DFT results

* ordered Ge0.25Si0.75 (P-4m2), Cu replacing Ge, alloy with ordered site occupancies, growth conditions best suited to forming the defect, μ_Cu − μ_Cu(elemental) = -0.1 eV, μ_Ge − μ_Ge(elemental) = 0 eV: r²SCAN with HSE06 band edges (remark: not checked against measurements) defect formation energy of the 0 charge state for EF at the valence band edge 2.39 eV, defect formation energy of the -1 charge state for EF at the valence band edge 2.86 eV, defect formation energy of the -2 charge state for EF at the valence band edge 3.76 eV, defect formation energy E^f for a mid-gap Fermi level 2.39 eV
* clean (0001) surface of ruthenium, reaction RuCpEt(CO)2 → C9H9O2Ru* + H* (by C-H scission; RuCpEt(CO)2 = dicarbonyl(cyclopentadienyl)(ethyl)ruthenium) at a full inhibitor layer of butanethiol (bound by BuSH → C4H9S* + ½ H2; 5.7 per nm²), 10 Pa gas pressure, 1.57 nm² cell: transition-state theory on rev-vdW-DF2//r²SCAN+rVV10 (remark: not checked against measurements; from a constrained structure, not a true saddle; the final products' energy is unknown; the inhibitors move aside, over an unknown barrier; with estimated vibrations) lg(r_net / s⁻¹) per site, competing pathways excluded, T = 150 °C -63.6, lg(r_net / s⁻¹) per site, competing pathways excluded, T = 250 °C -52.1, lg(r_net / s⁻¹) per site, competing pathways excluded, T = 350 °C -44.2
* surface decomposition of SiClN(CH3)2* to SiN(CH3)2* + Cl* on the Si termination of CoSi2(111): RPBE//rev-vdW-DF2 (remark: not checked against measurements) ΔEr (each adsorbed species calculated separately) -0.01 eV
* a-Al2O3 slab with 7.2 surface OH per nm², reaction O-H* + WF6 → O-WF5* + HF, 10 Pa gas pressure, 1.11 nm² cell: transition-state theory on HSE06-D3(BJ)//r²SCAN+rVV10 (remark: r2SCAN+rVV10 missed its lab check on sticking probabilities; a higher saddle may lie on the way; includes a surface proton's move; one patch of a glass that a learned potential made; other bonds change too; the slab has a lower form) lg(r_net / s⁻¹) per site, competing pathways excluded, T = 150 °C 0.6, lg(r_net / s⁻¹) per site, competing pathways excluded, T = 250 °C 3.1, lg(r_net / s⁻¹) per site, competing pathways excluded, T = 350 °C 3.9, lg(r_net / s⁻¹) per site, competing pathways excluded, T = 450 °C 3.5
* perovskite-phase CaTiO3 with Sn occupying 1 of the Ti sites in 8 formula units, stress-free, space group P1, pseudocubic axes a ≤ b ≤ c, single domain at 0 K and fixed strain: PBEsol (remark: the same calculation in r2SCAN+rVV10 missed its lab check; functionals disagree on how polar it is; the cell is polar, so this may be a frozen ferroelectric's response; r2SCAN+rVV10 overestimates undoped CaTiO3's permittivity) average static permittivity ⟨εs⟩ 159, static k-value in the a direction 191, εb(0) 147, zero-frequency relative permittivity for E ∥ c 139
* substitutional Cl at the O site in low-density amorphous InGaZnO4 (ρ = 5.24 g/cm³), per-site values, averaged: DD-PBE0 (remark: a learned potential made the glass; not checked against measurements) O vacancy filling energy relative to ½Cl2 (q = 0 empty, q = +1 filled, EF at the CBM, negative if exothermic) -1.71 eV, O vacancy filling energy relative to ½Cl2 (q = +2 empty, q = +1 filled, EF at the CBM, negative if exothermic) -3.18 eV
* interstitial N2 in an amorphous In–Ga–Zn oxide with atomic ratio In:Ga:Zn = 1:3:2, mean for sites next to voids, Fermi energy at the conduction band edge, with respect to gaseous N2: DD-PBE0 (remark: a learned potential made the glass; not checked against measurements; without dispersion) formation energy in charge state 0 1.27 eV
* amorphous ternary oxide containing gallium and zinc in a mole ratio of 1 to 2, Zn atom (neighbours O at 1.86, 1.93 and 1.94 Å; nearest metal Ga at 2.84 Å; 2.45 Å from the defect) at an O vacancy (charge +1; the missing O was bonded to 4 Zn; nearest metals Zn at 1.8 Å, Zn at 2.4 Å, Zn at 2.5 Å, Zn at 2.5 Å and Ga at 3.2 Å): r2SCAN (remark: not checked against measurements; a learned potential made the glass; the isotropic part lacks core polarization; this form is never the stable one in HSE06) a_iso(⁶⁷Zn) 24.6 MHz, principal value of A(⁶⁷Zn) with the smallest magnitude 22.3 MHz, ⁶⁷Zn hyperfine coupling Ayy (intermediate-magnitude principal value) 23.0 MHz, ⁶⁷Zn hyperfine tensor eigenvalue of greatest magnitude 28.5 MHz
* the first transition state in the aqueous cleavage of the Si-O bond of Si(OSiH3)F2-OSiH3 (a cluster model of SiO2) by water (helped by H2PO4⁻), 3 further explicit waters, etchant at 1 mol/L, associative path; at this point: Si-O forms: B3LYP-D4/C-PCM internuclear distance of the scissile Si–O bond to the leaving group 1.628 angstrom, magnitude of the imaginary wavenumber 158 cm^-1, Si-O distance (forming bond) 2.346 angstrom, ∠(incoming group···central atom–leaving group) 82 °
* OH/H-terminated Si(100)-(2×1) (one of each per dimer, all OH on the same side of the dimer row), O atom (in C2HF3O2; bonded to C, and to Si of the surface) of reacted CF3COOH (inserted into a surface Si-Si bond), adsorbate coverage of 0.85 per nm²: r²SCAN ΔSCF on r²SCAN+rVV10 geometries (remark: other products may be lower) O 1s core-level binding energy (CLBE, from the surface's pre-adsorption vacuum level, aligned to one measured peak) 536.58 eV
* non-crystalline SiCN hydrogenated to 39 at.% H (cell formula Si36N22C28H54), reaction Si-N + HF → Si-F + H-N of one molecule with one Si-N bond, for one typical Si–N bond of length 1.73 Å, Si bound to 1 H and 3 N, departing N bound to 3 Si, Si–N–Si angles of 100° and 131° to this bond: r²SCAN+rVV10 (remark: the glass is a bond-switching model; the attacked bond doesn't fully break) ZPE-corrected minus uncorrected reaction energy (both measured from the free gas and the empty glass) 0.13 eV
* reaction AlH(CH3)2* + RuF5* → AlH(CH3)2F* + RuF4* on the Al-terminated RuAl(100) surface: rev-vdW-DF2 (remark: this method missed its lab check) Ea relative to separately adsorbed reactants 0.55 eV
* an isolated pair of neutral Cd and Cs atoms, lowest electronic state found, the interaction energy over the bare nuclei's repulsion: scalar-relativistic r²SCAN (remark: not checked against measurements) interatomic screening function at 1.4 Å separation 0.00216, interatomic screening function at 1.5 Å separation 0.00161, interatomic screening function at 1.6 Å separation 0.00122, interatomic screening function at 1.8 Å separation 0.000710, interatomic screening function at 2 Å separation 0.000427, interatomic screening function at 2.2 Å separation 0.000264
* cleavage of the Si–O bond in the Hf silicate model cluster Si(OH)3-OHf(OH)3 by aqueous HF, 3 additional explicit H₂O, etchant at 1 mol L⁻¹, associative reaction path: r²SCAN-D4/SMD//B3LYP-D4 (remark: this method missed its lab check; the metal has fewer neighbors than in many solids, so may react far more easily than its film; the metal may hold too few waters; forms with a further bridge, which can be much lower, were left out) ΔG‡(25 °C, largest rise from reactants or any earlier minimum) 53.7 kJ mol⁻¹, decadic logarithm of the Eyring–Polanyi rate per bond in s⁻¹ at 25 °C with etchant at 1 mol dm⁻³ 3.4
* perovskite SrHfO3 with 2 Y for Sr and 1 Sr vacancy in 8 formula units, lowest arrangement found, stress-free, space group Pm: PBEsol (remark: not checked against measurements) computed band gap 4.24 eV
* Ti substituting for Zr in a TiN(001)/monoclinic ZrO2(010)/TiN(001) stack, N = 9.2×10¹³ cm⁻², 2.0 Å from the electrode's outermost plane at interface 1, site with 1 N and 6 O bonds: r2SCAN (remark: one site in one model; not checked against measurements) formation energy at the electrode's Fermi level (against hcp Ti and hcp Zr) 1.37 eV